{"formula": "bcc W(110) / 3 atomic planes of Ta-terminated rock-salt TaN(111) / fcc Cu(111) junction", "case": "written from the bottom layer up, lattice-matched with 10:9:12 surface cells, strains up to 4.1%, close-packed rows misoriented by 0° at the lower interface and 29° at the upper", "xc": "LAK + Landauer transport", "remark": "the same calculation in r2SCAN missed its lab check on sharp joins of pure metals; an idealized interface", "area-specific resistance [fΩ m²]": 3.04, "R̄ (incident from bottom W) [%]": 67.3, "average probability that an electron coming from the upper Cu is reflected [%]": 78.5, "G/A (Landauer) [×10¹⁵ S/m²]": 0.2394}
{"formula": "hydroxylated monoclinic HfO2(-111) with 2.3 terminal and 2.3 bridging OH/nm²", "case": "reaction O-H* + SiH3(NSi2H6) → O-SiH3* + disilazane (first ligand exchange), lateral cell area of 1.31 nm²", "xc": "HSE06-D3(BJ)//r2SCAN+rVV10", "remark": "not checked against measurements", "energy of the separated products relative to the separated reactants, at the best site found [eV]": -0.94}